Task: estimate the DFT-r2SCAN result for the Σ67 (337)[1-10] symmetric tilt grain boundary in rock-salt ZrN (remark: a lower structure may exist).
Answer: shortest nitrogen-nitrogen distance 2.59 Å, minimum N–Zr separation 2.09 Å and shortest zirconium-zirconium distance 3.01 Å

Task: estimate the DFT-r2SCAN result for the Σ51 (551)[1-10] symmetric tilt grain boundary in rock-salt TiN.
Answer: shortest nitrogen-nitrogen distance 2.67 Å, minimum N–Ti separation 1.99 Å and shortest titanium-titanium distance 2.71 Å

Task: estimate the DFT-r2SCAN result for the (20$\bar{2}$5) boundary between twin-related grains of WC-type TaN.
Answer: shortest nitrogen-nitrogen distance 2.48 Å, minimum N–Ta separation 2.08 Å and shortest tantalum-tantalum distance 2.78 Å